Computed values

With DFT (r2SCAN), we obtain for Ba3SSe2 (space group P-3m1) (+1% biaxial strain in the (11-20) plane) a volume of 35.9 Å³ per atom.
Calculations on Ta5W4Mo (space group P4/mmm, no. 123) with PET-MAD-S 1.6 (machine-learned potential) yield an E_f of -0.11 eV/atom.